compound & method & d$_{TS}$(Al-F), breaking bond [Å] & imaginary frequency of the transition state (magnitude, rigid slab) [cm^-1] & net charge on the adsorbate at the saddle point (Bader partitioning) [e] & E$_{ZPE}$(TS) − E$_{ZPE}$(IS) [eV] \\
\hline
surface dissociation step AlHF* + * → AlH* + F* on Al/Ru-terminated RuAl(110) & rev-vdW-DF2 & 2.71 & 99 & -0.04 & -0.04 \\